Within LAK on r²SCAN geometries, an O atom (bonded to 3 In and 1 Ga; 2.76 Å from the defect) at an O vacancy holding one H (charge +1; as H on metal; the missing O was bonded to 2 In and 2 Ga; nearest metals Ga at 1.6 Å, In at 2.2 Å, In at 2.3 Å, Ga at 2.6 Å and Ga at 3.6 Å) in indium gallium oxide (amorphous, 1 In per 1 Ga) (remark: such values missed their lab check; a learned potential made the glass) is found to have a ¹⁷O quadrupolar coupling constant C_Q of -1.68 MHz.

Within RPBE//rev-vdW-DF2, the reaction Mo(CH2CHCH2)Cp(CO)2* + H* → Mo(CH2CHCH2)(CO)2* + CpH* on Mo(110) precovered with 11.4 H per nm² (1.75 nm² of surface per periodic cell) (remark: the barrier may be too high, as the path starts above the reactants' lowest state; only an estimate, as no saddle converged; the clean surface's cell may differ in width; the clean surface's value is doubtful; it binds differently on the clean surface) is found to have a ΔE$_a$,app (covered − clean), with gas-phase reference states of 1.65 eV.

An In atom (neighbours O at 2.12, 2.14, 2.15, 2.17 and 2.24 Å; H at 2.07 Å; nearest metal In at 3.18 Å; 2.07 Å from the defect) at an O vacancy holding two H (charge +2; as one H on metal and a hydroxyl; the missing O was bonded to 3 In; nearest metals In at 2.1 Å, In at 2.1 Å, In at 2.2 Å, In at 3.0 Å and In at 3.5 Å) in amorphous In-Ga-Zn oxide (In:Ga:Zn = 4:1:1) was studied in r2SCAN (remark: such values missed their lab check, which had only other elements; a learned potential made the glass; the structure isn't a minimum in HSE06; the sign means little, as η is near 1), where its ¹¹⁵In nuclear quadrupole coupling constant (C_Q) equals -104 MHz and its EFG tensor asymmetry equals 0.98.

Within r²SCAN+rVV10, the band of the C-H stretch of CH bonded to two C and Ir (the higher in wavenumber of 2 such; 4 modes per cell) at the reacting site after the step RuCp2 → Ru(C5H5)* + C5H5* on clean Ir(111) (cell covering 1.0 square nanometres) (remark: the product may have lower forms) is found to have a mean bond distance of the stretching bonds of 1.084 Å and a longitudinal Cartesian force constant between the bonded atoms of 32.8 eV/Å².

the aqueous cleavage of the Si-N bond of Si(OH)F$_2$-NHSiH$_3$ (a cluster model of silicon nitride) by the HO$_2$⁻ anion with its O-O bond intact (3 added explicit waters, c(etchant) = 1 mol/L, along the associative path) was studied in PBE0-D3(BJ)/SMD//B3LYP-D4 (remark: this method missed its lab check; in ωB97M-V/SMD it lies below a neighboring minimum, so is no barrier from that side), where its relative free energy of the second transition structure (H transfer) at 25 °C, with the sum of the isolated reactants set to zero equals -6.0 kJ/mol and its relative Gibbs energy of TS4 (Si-N bond breaking, 25 °C, separated reactants set to zero) equals 6.7 kJ/mol.

An In atom (bonded to 6 O and 1 H; to 5 O without the defect; 2.39 Å from the defect) at an O vacancy with one H 4.2 Å away (charge -1; as H on metal; the missing O was bonded to 2 In and 1 Zn; the metals nearest to the vacant site are In at 1.6 Å, In at 1.8 Å, Zn at 2.2 Å, Zn at 2.6 Å and In at 3.4 Å) in low-density amorphous InGaZnO$_4$ (5.24 g/cm³) was studied in HSE06 on r²SCAN geometries (remark: such values missed their lab check, which had only other elements; a learned potential made the glass; metals trap two of the electrons, and in HSE06 such forms are almost never as stable as charge +1), where its ¹¹⁵In nuclear quadrupole coupling constant (C_Q) equals -243 MHz.

Within r2SCAN, P trapped at a vacancy of Co in CoSi (P213) (P next to 6 Co and 4 Si, one Si atom moved from its own site to a site of Co) is found to have a QTAIM atomic charge q(P) of -0.41 e and a Bader atomic volume of phosphorus of 12.1 Å^3.

a shorted capacitor of tetragonal (P4mm) PbTiO3 (001) between SrO-ended SrRuO3(001) electrodes (17 cation planes thick, ending in TiO2, cubic perovskite SrRuO3 strained to fit the film, abrupt single-domain model, with Nb in place of all the outermost cations at its top interface, polarized away from the top interface, reached by spontaneous reversal from the opposite polarity, at the interface that the polarization points toward) was studied in r²SCAN+rVV10 (remark: not checked against measurements; the film reconstructed here), where its areal density of Ti(film)–Sr(electrode) contacts equals 26.6 per nm², its closest Ti(film)···Sr(electrode) contact equals 3.44 Å, its mean contact distance d(Ti_film–Sr_electrode) equals 3.44 Å, its areal density of Pb(film)–Sr(electrode) contacts equals 6.6 per nm², its closest Pb(film)···Sr(electrode) contact equals 4.00 Å and its mean contact distance d(Pb_film–Sr_electrode) equals 4.00 Å.

The 13 O atoms (those within 4 Å of the defect) at interstitial H (charge -1; as H on metal; nearest metals Ga at 1.7 Å, Zn at 1.7 Å, Ga at 3.0 Å, Ga at 3.1 Å and Ga at 3.2 Å) in gallium zinc oxide (amorphous, 5 Ga per 1 Zn) was studied in r2SCAN (remark: not checked against measurements; a learned potential made the glass; usually not the lowest form at this charge; includes a lasting rearrangement of the glass; without the cell's charged background, about 0.2 eV higher per unit of positive charge), where its mean O 1s binding energy shift in the initial-state approximation, relative to the same atoms without the defect equals -0.15 eV.

Rh$_{\mathrm{Al}}$ in tetragonal ordered Ga$_{0.5}$Al$_{0.5}$Sb (P-4m2) (ordered phase of the alloy) was studied in HSE06 (remark: a lower state may be missing), where its photoluminescence linewidth at 300 K for recombination of a valence-band hole with the defect in charge state -1 equals 0.20 eV.

Randomly placed F atoms on Mo sites in Mo3Si (Pm-3n) (6.2 per 100 lattice sites, or 8% of the Mo sites, atoms at rest, averaged over directions) was studied in PBEsol + Kubo-Greenwood (remark: many defects may have changed form on relaxing), where its residual resistivity ρ$_0$ equals 105 μΩ·cm and its residual electrical resistivity normalized by defect concentration equals 17 μΩ cm per % of sites.

Within PBEsol ΔSCF on r²SCAN geometries, Mg on Ga's site next to interstitial H in zinc-blende GaP (F-43m) (charge 0, atom: P with 3 Ga at 2.32 to 2.34 Å and 1 Mg at 2.39 Å, 2.4 Å from the defect) (remark: such values missed their lab check, which had only other elements; one k-point can split like atoms by about 0.3 eV) is found to have a P 2p BE shift vs. pristine crystal of -0.45 eV.

an adatom of Zn on free-standing monolayer 2H-WS2 was studied in HSE06 (remark: such sites, shapes and spins missed their lab check), where its net spin magnetic moment (q = +1) equals 1 Bohr magnetons, its nearest-neighbor Zn–S distance in charge state +1 equals 2.59 Å, its height of zinc above the surface atomic plane of the 2D layer (charge state +1) equals 1.82 Å, its Bader charge of the Zn atom in charge state +1 equals 0.66 e, its net spin magnetic moment (q = 0) equals 0.0 Bohr magnetons and its nearest-neighbor Zn–S distance in charge state 0 equals 4.00 Å.

Within RPBE ΔSCF on r²SCAN+rVV10 geometries, a surface Co atom (bonded to H and 9 Co; level with the adsorbate-free surface's top heavy atom; one of 2 alike) beside the adsorbed product of the step B2H6 → H* + B2H5* (B2H6 dissociates at its B-H bond) on clean Co(0001) (surface coverage 1.19 nm⁻²) (remark: its lab check passed, but had no case like this; the product may have lower forms; about the mean of a spin-split line) is found to have a Co 2p3/2 core-level shift with respect to the substrate line of -0.13 eV.

Within PBEsol ΔSCF on r²SCAN+rVV10 geometries, a C atom (bonded to 3 H and In; C-In 2.19 Å) of intact adsorbed InMe3 on a-HfO$_2$ (6.7 F/nm²) (surface coverage 0.84 nm⁻²) (remark: not checked against measurements; one small patch, and a learned potential made the glass; the surface is metastable, as it has a lower form) is found to have a C 1s binding energy shift with respect to C bound to 3 H and one In in gaseous trimethylindium of -0.26 eV.

the reaction Rh(acac)(cod)* → Rh(CH3C(O)CHC(CH2)O)(cod)* + H* on Rh(211) precovered with 11.2 H per nm² (1.78 nm² cell, acac: acetylacetonate, cod: 1,5-cyclooctadiene) was studied in harmonic transition-state theory on rev-vdW-DF2 (remark: this method missed its lab check on clean surfaces' barriers; any barrier to entering the layer is left out; may be too fast, as any rise to the separated fragments isn't counted), where its log10 of the unblocked reaction probability per gas-surface encounter at 300 °C (no blocking by the layer) equals 0.0.

Within HISS, Mg on Si's site next to interstitial C in 4H-SiC (P63mc) (on the quasi-cubic site of Si, net spin 0 μB at charge +2 and 1 μB at charge +1, in a metastable form at charge +1) (remark: the same atoms are lower as another defect) is found to have an offset ΔQ of the potential energy curve minima for charge states +2 and +1 of 1.64 amu^½ Å and a ΔR$_{max}$ between charge states +2 and +1 of 0.20 Å.

Within r2SCAN, a V$_{\mathrm{Ga}}$-O$_{\mathrm{As}}$ pair in gallium(III) arsenide (charge 0, C3v symmetry, atom: the defect's O, with 3 Ga as neighbours) (remark: a nearby empty level may soften the modes too much; another spin is lower in r2SCAN) is found to have an on-site force constant along the stiffest axis (all other atoms fixed) of 9.40 eV/Å², an intermediate principal value of the onsite force-constant tensor Φ$_{ii}$ (all other atoms clamped) of 9.35 eV/Å² and an on-site IFC (softest axis, other atoms fixed) of 3.92 eV/Å².

Within r²SCAN+rVV10, a single tin adatom on the hydrogen-terminated (111) surface of silicon (one hydrogen atom per top-layer atom) is found to have a shortest adatom–H bond length at the saddle point of the hop with the lowest activation energy of 2.38 Å, an elevation above the unadsorbed surface's outermost atom at the activated state of the easiest hop of 0.79 Å, a Bader charge in the transition state (TS) of the easiest hop of 0.27 e and a Hirshfeld spin moment (absolute value) of the diffusing adatom at the top of the lowest hopping barrier of 1.15 Bohr magnetons.

An O atom (bonded to 2 Ga and 1 Zn at 1.87 to 2.02 Å) in gallium zinc oxide (amorphous, 1 Ga per 1 Zn) (defect-free, melt-quenched sample 6) was studied in HSE06 on r²SCAN geometries (remark: such values missed their lab check; a learned potential made the glass), where its ¹⁷O quadrupolar coupling constant C_Q equals 5.77 MHz.

the Al(CH$_3$)$_2$Cl* → Al(CH$_3$)Cl* + CH$_3$* step on Al-terminated RuAl(100) already holding 6.5 CH$_3$* per nm² (1.07 nm² of surface per periodic cell) was studied in harmonic transition-state theory on r²SCAN+rVV10//rev-vdW-DF2 (remark: the same calculation in rev-vdW-DF2 missed its lab check on clean surfaces' barriers; the saddle has no imaginary mode on a rigid slab; the layer rearranges into a higher form than its reference, and a lower one may exist; may be too fast, as any rise to the separated fragments isn't counted), where its log10 of the unblocked reaction probability per gas-surface encounter at 300 °C (no blocking by the layer) equals -12.9.

Within r2SCAN, interstitial Ir in amorphous La$_2$O$_3$ (charge state q = +1, arithmetic mean over cells) (remark: not checked against measurements; a learned potential made the glass; the glass settles at the lowest site, which raises the barrier) is found to have an activation barrier for moving 10 Å from the ground-state site of 4.11 eV.

A C atom (in C2H6N; bonded to 3 H and N; one of 2 alike) of reacted Zr(NMe2)4 (split into C6H18FN3Zr (with F from the slab, on O and Si) and C2H6N (on Si)) on α-cristobalite SiO$_2$(101) surface with 4.9 F atoms per nm² (surface coverage 0.61 nm⁻²) was studied in r²SCAN ΔSCF on r²SCAN+rVV10 geometries (remark: its lab check passed, but had no case like this; other products may be lower), where its BE(C 1s) relative to E$_{vac}$ of the surface prior to adsorption (single-line experimental calibration) equals 291.80 eV.

F/H-terminated GaN(10-10) (F on every top Ga, H on every top N) in which 6.1 N nm⁻² have each been exchanged for 3 F (simulation cell with a 0.99 nm² cross-section parallel to the surface) was studied in r²SCAN+rVV10 (remark: from a provisional projection), where its back-bond strength as mean ICOHP before modification, Ga–N bonds that stay intact at surface Ga bonding to 2 added F equals -5.63 eV and its final-state average ICOHP of the unbroken back bonds to N of surface Ga atoms having 2 added F neighbours equals -5.76 eV.

A Zn atom (neighbours O at 1.90, 1.95, 2.00 and 2.02 Å; nearest metal Zn at 3.06 Å; 2.7 Å from the defect) at an O vacancy (charge +2; the missing O was bonded to 1 In, 1 Ga and 1 Zn; nearest metals Zn at 2.7 Å, Zn at 2.7 Å, Ga at 2.8 Å, In at 3.1 Å and Ga at 3.6 Å) in amorphous In-Ga-Zn oxide (In:Ga:Zn = 2:1:2) was studied in LAK ΔSCF on r²SCAN geometries (remark: not checked against measurements; a learned potential made the glass; includes a lasting rearrangement of the glass; without the cell's charged background, about 0.2 eV higher per unit of positive charge), where its Zn 2p BE shift vs. mean Zn BE of the defect-free film equals -0.04 eV.

Within HSE06, interstitial Co in α-Al2O3 (R-3c) (charge +2, spin 3/2, about Ci symmetry, nucleus: Al with 6 O at 1.81 to 2.08 Å, 2.84 Å from the atom with the most spin, mean of 2 alike) is found to have a ²⁷Al nuclear quadrupole coupling constant (NQCC) of -2.66 MHz, an asymmetry parameter of the electric-field-gradient (EFG) tensor of 0.68 and a spin-up minus spin-down electron count in the atom's Voronoi cell of -0.001 electrons.

Within RPBE, O diffusion along the Σ5 (310)[001] symmetric tilt grain boundary in bcc Ta (remark: the same calculation in r2SCAN missed its lab check) is found to have a relative energy of substitutional O, referenced to the most stable O state there of 0.69 eV and an excess energy of O on an interstitial site over the most favorable O configuration there of 0.00 eV.

Within B3LYP-D4/C-PCM with no outer waters, [Zr(C$_9$H$_6$NO)(OH)(H$_2$O)$_4$]²⁺ in aqueous solution (distorted pentagonal bipyramidal, singlet, ligand bound by 1 phenolic O and 1 ring N; ligand, in any protonation state: 8-hydroxyquinolinate) is found to have a max. harmonic vib. freq. of 3874 1/cm.

An H atom (neighbours Ga at 1.58 Å (which has 3 O), Zn at 1.67 Å (3 O); nearest O at 2.27 and 2.65 Å) at an O vacancy holding one H (charge -1; as H on metal; the missing O was bonded to 1 In, 2 Ga and 1 Zn; nearest metals Ga at 1.7 Å, Zn at 2.1 Å, In at 2.3 Å, Ga at 2.6 Å and Ga at 3.4 Å) in amorphous In-Ga-Zn-O (In:Ga:Zn = 1:4:1) was studied in r2SCAN (remark: such values missed their lab check, which had only other elements; a learned potential made the glass; metals trap two of the electrons, and in HSE06 such forms are almost never as stable as charge +1; includes a lasting rearrangement of the glass), where its ²H quadrupole coupling constant C_Q equals 0.106 MHz and its EFG tensor asymmetry equals 0.14.

Within r²SCAN+rVV10, fluorinated wurtzite-phase ZnO(10-10) in a rearranged configuration with surface fluorine, at an adsorbed HF loading of 1.5/nm² (simulation cell with a 1.34 nm² cross-section parallel to the surface) (remark: a rebuilt layer, which a real surface needn't reach; from a provisional projection) is found to have an average ICOHP(F–Zn) (added F bound to 3 Zn, one or more of which sit over 0.6 Å above it) of -1.16 eV and a mean ICOBI per F–Zn bond for added F coordinated to 3 Zn and lying more than 0.6 Å below at least one of them of 0.13.

Within PBEsol, a-W$_{72}$B$_{18}$N$_{10}$ (rapidly cooled from the liquid state) (remark: a learned potential made the glass) is found to have a N(E$_F$) of 0.51 states/(eV atom).

Within r²SCAN+rVV10, (111)-oriented bixbyite Y$_2$O$_3$ with 1.5 oxygen atoms per nm² of its clean surface exchanged for bromine at 2 Br per O (simulation cell with a 1.94 nm² cross-section parallel to the surface) is found to have a valence band edge of the top half of the slab, referenced to the vacuum level of -7.04 eV and a local LUMO energy in the slab's upper half (vacuum level as zero) of -2.47 eV.